{"compound": "amorphous InGaZnO4 with 6.9 OH per nm²", "system": "reaction BuSH → SBu* + H* (by S-H scission; BuSH = butanethiol), 1.16 nm² cell, gas at 10 Pa", "method": "transition-state theory on rev-vdW-DF2//r²SCAN+rVV10", "remark": "this method missed its lab check on sticking probabilities; a lower path may exist; one patch of a glass that a learned potential made; the slab has a lower form; with estimated vibrations", "log10 of the first-order rate constant for reaction of the adsorbed species, in s⁻¹, at 250 °C": 8.7}
{"compound": "W on Hf's site in free-standing monolayer 1T-HfS2", "method": "r²SCAN+rVV10 with spin–orbit coupling", "remark": "such values missed their lab check", "E(0/-) - E_VBM [eV]": 1.07, "E_CBM - E(0/-) [eV]": 0.50, "defect level ε(0/-1) with respect to the vacuum level [eV]": -5.58}